Calculated properties

Al<sub>5</sub>Ag<sub>4</sub> (100) [P-1], t<sub>film</sub> = 12.1 Å | HSE12 | work function φ: 4.17 eV
YNbSn [P4/nmm], (100) surface, 4.2 Å film | rev-vdW-DF2 | work function φ: 3.60 eV
Pt<sub>4</sub>B (0001) [R-3m], t<sub>film</sub> = 10.5 Å | DFT (PBEsol) | work function φ: 5.53 eV
Ta2MoCo9 [P-3m1], (0001) surface, 18.6 Å film | r²SCAN+rVV10 | work function φ: 5.17 eV
AlK<sub>2</sub>F<sub>6</sub>, (10-10) film, approximately 10 Å thick, indexed in the ordered unit cell, with Cs on the outermost K sites | hybrid DFT (HSE06) | work function φ: 7.67 eV
Zr3Se, (110) film, about 8 Å thick, with Sn for the outermost Zr | hybrid DFT (HSE06) | work function φ: 4.28 eV
Pb<sub>3</sub>Au (110) [I-42m], t<sub>film</sub> = 8.5 Å | DFT (PBEsol) | work function φ: 3.73 eV
HfIn2 [Cmmm], (010) surface, 6.7 Å film | DFT (r2SCAN) | work function φ: 4.03 eV
HfNiGe2 [Pmn21], (100) surface, 5.8 Å film | DFT-LDA | work function φ: 4.28 eV
CaLa2Pt2 [P4/mbm], (100) surface, 11.9 Å film | TASK (remark: doubtful: the run may have ended in a false, metastable or unconverged electronic or spin state) | work function φ: 2.36 eV
zircon-type yttrium chromate(V), (110) face, t<sub>film</sub> = 10.0 Å | BLYP | work function φ: 4.48 eV
Zn<sub>2</sub>Cu<sub>3</sub>Mg, (10-10) film, ~11 Å thick, outermost Cu replaced by Ni | SG4 | work function φ: 4.18 eV
Ti2MoAl [P4/mmm], (110) surface, 13.7 Å film | r²SCAN+SOC | work function φ: 4.59 eV
AuCrTe2 [R-3m], (11-20) surface, 5.9 Å film | HSE12s (remark: doubtful: this k-mesh is coarse for a metal) | work function φ: 5.31 eV
ordered Sn<sub>0.5</sub>Ge<sub>0.25</sub>Si<sub>0.25</sub> (10-10) [P-3m1], slab thickness 11.0 Å, H-passivated | hybrid DFT (HSE06) | work function φ: 4.17 eV
ReUB<sub>4</sub> (010) [Cmmm], t<sub>film</sub> = 4.6 Å | DFT (PBEsol) | work function φ: 3.31 eV